First-principles data

As dangling bond backed by one each of As, Ga and In, with an Cl atom added, near the interface of Al2O3 on As-terminated In0.5Ga0.5As(001), in In0.5Ga0.5As, 1.3 Å from the lower As-terminated In0.5Ga0.5As(001)/Al2O3 interface (no. 2)
functional: HSE06 hybrid DFT
remark: one site in one model; a lower structure may be missing; the passivant also bonds to other atoms; the passivant doesn't stay bonded at the defect; the defect moves or rebonds away from this site; a nearby site is lower; a lower state of another sort isn't counted; this method missed its lab check
0/-1 trap level above the In0.5Ga0.5As valence band edge: 0.08 eV